Simulation summary

At the r2SCAN level, an O atom (bonded to 1 In, 1 Ga and 1 Zn; 2.80 Å from the defect) at an O vacancy holding one H (charge -1; as H on metal; the missing O was bonded to 2 In and 1 Ga; nearest metals Ga at 1.9 Å, In at 2.0 Å, In at 3.1 Å, Zn at 3.1 Å and In at 3.8 Å) in low-density a-InGaZnO4 (ρ = 4.75 g/cm³) (remark: such values missed their lab check; a learned potential made the glass; it may ionize in a larger cell; metals trap two of the electrons, and in HSE06 such forms are almost never as stable as charge +1) shows a ¹⁷O C_Q of 4.80 MHz and an asymmetry parameter of the nuclear quadrupole interaction of 0.67.